Calculated properties

G0W0 from r²SCAN (with r²SCAN's spin-orbit coupling added) predicts that Ba₃Sn₂As₄ [P2₁/c] has a calculated lowest direct energy gap at the G0W0 level including spin–orbit interaction of 1.51 eV and a calculated difference between the direct and fundamental band gaps (G0W0+SOC) of 0.10 eV.
G0W0 from r²SCAN (with r²SCAN's spin-orbit coupling added) predicts that Cs₂Cd₂O₃ [C2/m] has a calculated lowest direct energy gap at the G0W0 level including spin–orbit interaction of 2.60 eV and a calculated difference between the direct and fundamental band gaps (G0W0+SOC) of 0.05 eV.
G0W0 from r²SCAN (with r²SCAN's spin-orbit coupling added) predicts that Ba2AgO3 [Cmcm] has a calculated lowest direct energy gap at the G0W0 level including spin–orbit interaction of 2.60 eV and a calculated difference between the direct and fundamental band gaps (G0W0+SOC) of 0.13 eV.
G0W0 from r²SCAN (with r²SCAN's spin-orbit coupling added) gives MgZn₂Be₂Te₅ [I4̄m2] a calculated lowest direct energy gap at the G0W0 level including spin–orbit interaction of 2.62 eV and a calculated difference between the direct and fundamental band gaps (G0W0+SOC) of 0.04 eV.
G0W0 from r²SCAN (with r²SCAN's spin-orbit coupling added) predicts that Ca₄Cd₂As₂Se₃ [P3̄m1] has a calculated lowest direct energy gap at the G0W0 level including spin–orbit interaction of 2.21 eV and a calculated difference between the direct and fundamental band gaps (G0W0+SOC) of 0.00 eV.
G0W0 from r²SCAN (with r²SCAN's spin-orbit coupling added) gives GaAl₃Te₆ [P1] a calculated lowest direct energy gap at the G0W0 level including spin–orbit interaction of 2.19 eV and a calculated difference between the direct and fundamental band gaps (G0W0+SOC) of 0.24 eV.
G0W0 from r²SCAN (with r²SCAN's spin-orbit coupling added) gives PbHf(BO3)2 [R-3] a calculated lowest direct energy gap at the G0W0 level including spin–orbit interaction of 5.95 eV and a calculated difference between the direct and fundamental band gaps (G0W0+SOC) of 0.17 eV.
G0W0 from r²SCAN (with r²SCAN's spin-orbit coupling added) gives MgTa₂O₄ [Pnnm] a calculated lowest direct energy gap at the G0W0 level including spin–orbit interaction of 2.50 eV and a calculated difference between the direct and fundamental band gaps (G0W0+SOC) of 0.07 eV.
G0W0 from r²SCAN (with r²SCAN's spin-orbit coupling added) gives RbMgBi [P4/nmm] a calculated lowest direct energy gap at the G0W0 level including spin–orbit interaction of 0.82 eV and a calculated difference between the direct and fundamental band gaps (G0W0+SOC) of 0.07 eV.
G0W0 from r²SCAN (with r²SCAN's spin-orbit coupling added) predicts that Zn₂AlSbSe₂ [Imm2] has a calculated lowest direct energy gap at the G0W0 level including spin–orbit interaction of 1.89 eV and a calculated difference between the direct and fundamental band gaps (G0W0+SOC) of 0.00 eV.
G0W0 from r²SCAN (with r²SCAN's spin-orbit coupling added) predicts that Ba₂MgZnAs₂F₂ [P4̄m2] has a calculated lowest direct energy gap at the G0W0 level including spin–orbit interaction of 2.34 eV and a calculated difference between the direct and fundamental band gaps (G0W0+SOC) of 0.00 eV.
G0W0 from r²SCAN (with r²SCAN's spin-orbit coupling added) gives bismuth(III) oxide [P4₂/n] a calculated lowest direct energy gap at the G0W0 level including spin–orbit interaction of 2.83 eV and a calculated difference between the direct and fundamental band gaps (G0W0+SOC) of 0.29 eV.
G0W0 from r²SCAN (with r²SCAN's spin-orbit coupling added) predicts that AgPbAuO₂ [C2/c] has a calculated lowest direct energy gap at the G0W0 level including spin–orbit interaction of 1.86 eV and a calculated difference between the direct and fundamental band gaps (G0W0+SOC) of 0.31 eV.
G0W0 from r²SCAN (with r²SCAN's spin-orbit coupling added) gives Ca₃GeSe₂S₂ [P3₁] a calculated lowest direct energy gap at the G0W0 level including spin–orbit interaction of 1.90 eV and a calculated difference between the direct and fundamental band gaps (G0W0+SOC) of 0.00 eV.
G0W0 from r²SCAN (with r²SCAN's spin-orbit coupling added) predicts that GaBAs₂ [I4̄2d] has a calculated lowest direct energy gap at the G0W0 level including spin–orbit interaction of 1.71 eV and a calculated difference between the direct and fundamental band gaps (G0W0+SOC) of 0.12 eV.
G0W0 from r²SCAN (with r²SCAN's spin-orbit coupling added) predicts that Cd₃BeTe₄ [P4̄3m] has a calculated lowest direct energy gap at the G0W0 level including spin–orbit interaction of 2.12 eV and a calculated difference between the direct and fundamental band gaps (G0W0+SOC) of 0.00 eV.